PBEsol predicts that AuBi2S3F (P21/m) has a calculated density of 7.944 g cm⁻³, an average nearest-neighbor distance of 2.558 angstrom, a unit cell dimension a of 6.794 angstrom, a lattice constant b of 3.955 angstrom, a c of 11.71 angstrom and a ∠(a, c) of the conventional cell of 104.2 deg.

PBEsol gives GaB₃N₂P₂ (Pm, #6) a calculated density of 3.375 g cm⁻³, an average nearest-neighbor distance of 1.663 angstrom, a unit cell dimension a of 3.449 angstrom, a lattice constant b of 2.717 angstrom, a c of 10.09 angstrom and a ∠(a, c) of the conventional cell of 90.07 deg.

r2SCAN predicts that Sr2Ni4CuSb3 (P-4m2) has a calculated density of 7.157 g cm⁻³, an average nearest-neighbor distance of 2.686 angstrom, a unit cell dimension a of 4.387 angstrom, a c of 10.11 angstrom and a d_avg (Ni site to first-shell neighbours) of 2.530 angstrom.

PBEsol predicts that KVHFI₂ (Pmmm, #47) has a calculated density of 4.215 g cm⁻³, an average nearest-neighbor distance of 2.436 angstrom, a unit cell dimension a of 3.831 angstrom, a lattice constant b of 3.933 angstrom, a c of 9.515 angstrom and a d_avg (I site to first-shell neighbours) of 2.691 angstrom.

r2SCAN gives V₂C (I4/mcm, #140) a calculated density of 6.408 g cm⁻³, an average nearest-neighbor distance of 2.201 angstrom, a unit cell dimension a of 5.102 angstrom, a c of 4.535 angstrom and an average C-site bond length (10 nearest neighbors) of 2.215 angstrom. When V2C (hexagonal close-packed, P63/mmc) is measured, the density is 5.665 g/cm³.

r2SCAN gives ordered GaP₀.₈Sb₀.₂ (R3m, #160) a calculated density of 4.523 g cm⁻³, an average nearest-neighbor distance of 2.380 angstrom, a unit cell dimension a of 3.947 angstrom, a c of 48.51 angstrom and an average Ga-site bond length (4 nearest neighbors) of 2.422 angstrom.

r2SCAN+D3(BJ) predicts that fcc Ar (Fm-3m) has a calculated density of 1.785 g cm⁻³. In experiments on it, the density is 1.636 g/cm³ (solid, solid near melting point).

HSE06 gives ZnAl2Se2S2 (P-4) a calculated density of 3.582 g cm⁻³, an average nearest-neighbor distance of 2.330 angstrom, a unit cell dimension a of 5.471 angstrom, a c of 10.57 angstrom and an average Zn-site bond length (4 nearest neighbors) of 2.422 angstrom.